Calculated properties

When the band of the Si-H stretch of SiH bonded to three Si (one mode per cell) at the reacting site after the step SiH2Cl2(g) → SiHCl2* + H* (at two bonded surface atoms (bare Ge and bare Ge)) on otherwise H-covered Si(110) (1.3 nm² cell) is calculated with r2SCAN+rVV10 (remark: not checked against measurements; this method's intensities are noisy on Si and Ge, and weak ones by twofold or more; the product may have lower forms), the IR intensity per cell from the dynamic dipole normal to the surface is 8.3 km/mol.
When 4H-SiC (P63mc) with N on 2.78% of the C sites (1.3×10²¹ cm⁻³) (periodic array of neutral dopants, site beside 4 Si (hexagonal), at the undoped r2SCAN lattice, site symmetry 3m, no spin-orbit coupling) is calculated with HSE06 on r2SCAN geometries (remark: this method missed its lab check; another form is close in energy, and other methods may prefer it), the electron optical mass (pristine host, rigid-band model, same carrier concentration) is 0.433 mₑ and the unscreened plasma energy of the undoped host in the rigid-band approximation at the same electron concentration is 2.07 eV.
We ran HSE06 on r2SCAN geometries on a Zn atom (bonded to 4 O; 2.76 Å from the defect) at interstitial H (charge -1; as H on metal; nearest metals In at 1.9 Å, In at 2.2 Å, Ga at 2.6 Å, Ga at 2.6 Å and Zn at 2.8 Å) in amorphous form of InGaZnO4 (remark: such values missed their lab check; a learned potential made the glass; usually not the lowest form at this charge) and found that its ⁶⁷Zn quadrupole coupling C_Q (eQV_zz/h) is 23.3 MHz.
When gaseous NbI4 (name: niobium tetraiodide) is calculated with r2SCAN-D4//ωB97X-D3(BJ) (remark: not checked against measurements; probably a little low, as the bonds to iodine come out too short), the vertical electron affinity is 2.48 eV and the anion vertical detachment energy is 2.84 eV.
When a surface Si atom (bonded to 3 N, and to P of the adsorbate; 0.3 Å below the adsorbate-free surface's top heavy atom) beside intact adsorbed PH3 on bare β-Si3N4(0001) (coverage 0.67 per nm²) is calculated with r2SCAN on r2SCAN+rVV10 geometries (remark: the surface is metastable, as it has a lower form; at best metastable, as a reacted form is lower), the Bader charge on Si in the ground state is 2.93 e and the Bader charge on Si in the core-hole state, including the charge of the hole is 2.52 e.
When gaseous V(NEtMe)3⁺ (doublet, rearranged, cation of: tris(ethylmethylamido)vanadium) is calculated with ωB97X-D3(BJ), the net Hirshfeld charge on the V atom is 0.47 e and the Hirshfeld spin population ρ_spin(V) is 1.12.
We ran rev-vdW-DF2 with HSE06 band edges on Ga replacing Nb in ferroelectric lithium metaniobate (R3c) (with the pure elements as reservoirs) (remark: not checked against measurements) and found that its formation energy (E_F = E_g/2) is 5.41 eV and its favored charge state for the Fermi level at the gap center is -2 e.
We ran LDA on rutile TiO2 with 1 Zn for Ti and 2 F for O in 8 formula units (lowest arrangement found, stress-free, space group C2/m, the ideal rutile cell's axes a ≤ b) (remark: the same calculation in PBEsol on the r2SCAN+rVV10 structure missed its lab check) and found that its ε_∞,aa is 6.27, its electronic dielectric constant ε_∞ along b is 6.27 and its ε_∞ along c is 7.45.
When (cyclopentadienyl)tris(dimethylamido)hafnium adsorbed on a full inhibitor layer of iodoethane (bound by EtI → C2H5* + I*; 1.7 per nm²), less one molecule per cell, on a-HfO2 slab with 6.7 surface OH per nm² (1.19 nm² cell) is calculated with transition-state theory on rev-vdW-DF2//r2SCAN+rVV10 (remark: not checked against measurements; one patch of a glass that a learned potential made; with estimated vibrations), the Arrhenius desorption activation energy of the intact molecule at 250 °C is 1.02 eV, the 150 °C rate constant for desorption as the intact molecule, as log10(k/s⁻¹) is 6.9, the 250 °C rate constant for desorption as the intact molecule, as log10(k/s⁻¹) is 9.3 and the 350 °C rate constant for desorption as the intact molecule, as log10(k/s⁻¹) is 10.8.
When an O atom (bonded to 4 In; 3.80 Å from the defect) at interstitial H (charge -1; as a hydroxyl; nearest metals Ga at 2.4 Å, In at 2.6 Å, In at 2.6 Å, Ga at 2.8 Å and In at 2.9 Å) in amorphous indium-gallium oxide (2:1 In:Ga) is calculated with HSE06 on r2SCAN geometries (remark: such values missed their lab check; a learned potential made the glass; metals trap two of the electrons, and in HSE06 such forms are almost never as stable as charge +1), the ¹⁷O quadrupolar coupling constant C_Q is 1.93 MHz.
We ran HSE06 on r2SCAN geometries on an O atom (bonded to 2 Ga and 1 Zn; 3.24 Å from the defect) at an O vacancy holding one H (charge +1; as H on metal; the missing O was bonded to 1 In, 1 Ga and 1 Zn; nearest metals Zn at 1.8 Å, In at 2.2 Å, Ga at 2.7 Å, Zn at 3.3 Å and Zn at 3.7 Å) in amorphous In-Ga-Zn oxide (In:Ga:Zn = 1:3:2) (remark: such values missed their lab check; a learned potential made the glass) and found that its ¹⁷O quadrupolar coupling constant C_Q is 5.00 MHz.
When the Ba2HfO4 member of the Ruddlesden-Popper homologous series ((001) film at 0% biaxial strain, space group I4/mmm) is calculated with r2SCAN+rVV10 (remark: not checked against measurements), the mean bond distance around Ba is 2.857 Å, the shortest nearest-neighbour bond length at Ba sites is 2.632 Å, the ECN of Ba is 8.7, the Δr_max(Ba) from the ideal site is 0.07 Å, the mean bond distance around Hf is 2.084 Å and the shortest nearest-neighbour bond length at Hf sites is 2.076 Å.
When IrAl with an amorphous structure (melt-quenched) is calculated with LDA on PBEsol geometries (remark: a learned potential made the glass), the density of states at the Fermi level is 0.45 states/(eV atom) and the energy above the Pm-3m crystal is 0.397 eV/atom.
We ran G₀W₀@r2SCAN + r2SCAN relaxation energies on S replacing F in sellaite (magnesium difluoride) (remark: a charge may not be stable; the host's gap may be too narrow; not converged with the cell's size; not checked against measurements) and found that its (+1/0) CTL above the VBM is 4.65 eV.
We ran HSE06 on r2SCAN geometries on a Ga atom (bonded to 4 O; to 5 O without the defect; 2.51 Å from the defect) at interstitial H (charge -1; as a hydroxyl; nearest metals Ga at 2.5 Å, In at 2.6 Å, Ga at 2.7 Å, In at 2.7 Å and In at 3.5 Å) in amorphous In-Ga oxide (In:Ga = 1:2) (remark: such values missed their lab check; a learned potential made the glass; metals trap two of the electrons, and in HSE06 such forms are almost never as stable as charge +1; includes a lasting rearrangement of the glass) and found that its ⁷¹Ga C_Q is 26.4 MHz.
When Cu substituting for Zr in free-standing monolayer 1T-ZrS2 is calculated with r2SCAN+rVV10+SOC (remark: such values missed their lab check), the (+2/+1) CTL above the VBM is -0.26 eV, the (+2/+1) CTL below the CBM is 1.75 eV, the (+2/+1) transition level referenced to vacuum is -7.01 eV, the (+1/0) CTL above the VBM is 0.53 eV, the (+1/0) CTL below the CBM is 0.96 eV and the (+1/0) transition level referenced to vacuum is -6.23 eV.